DFT results

Calculations on the (010) surface of CoPdAu2Sn4 [C2/m] (8.3 Å film) with DFT (r2SCAN) yield a N(E) within ~0.2 eV of E<sub>F</sub> of 0.633 states/eV per atom. Calculations on AgCa<sub>5</sub> [No. 12] with hybrid DFT (HSE06) yield a N(E) within ~0.2 eV of E<sub>F</sub> of 0.805 states/eV per atom. With hybrid DFT (HSE06), we obtain for Cu<sub>4</sub>BaAs<sub>2</sub> [No. 166] a N(E) within ~0.2 eV of E<sub>F</sub> of 0.135 states/eV per atom. With r2SCAN-L, we obtain for the (010) facet of HgSnS<sub>2</sub> [No. 2] (10.4 Å thick) a N(E) within ~0.2 eV of E<sub>F</sub> of 0.408 states/eV per atom. With DFT (r2SCAN), we obtain for the (110) facet of Pd<sub>3</sub>Sc<sub>2</sub>Y [No. 123] (4.7 Å thick) a N(E) within ~0.2 eV of E<sub>F</sub> of 0.729 states/eV per atom. Calculations on the (110) facet of MoVNb<sub>2</sub> [No. 216] (4.5 Å thick) with hybrid DFT (HSE06) yield a N(E) within ~0.2 eV of E<sub>F</sub> of 1.079 states/eV per atom. With r2SCAN+SOC, we obtain for Ag<sub>8</sub>As [No. 139] a N(E) within ~0.2 eV of E<sub>F</sub> of 0.273 states/eV per atom. Calculations on the (10-10) facet of SnCa<sub>3</sub> [No. 194] (12.3 Å thick) with hybrid DFT (HSE06) yield a N(E) within ~0.2 eV of E<sub>F</sub> of 0.291 states/eV per atom.